Calculated properties

## Ag₂SnS₂Se [Cmc2₁]
DFT-HSE06 results
calculated lowest direct band-gap energy E_dir: 1.136 eV

## ZrTiN [Pmmn], P_N, 1-in-8 replacement
DFT (LDA) results
density of states within about 0.4 eV of the Fermi energy: 0.695 states/eV per atom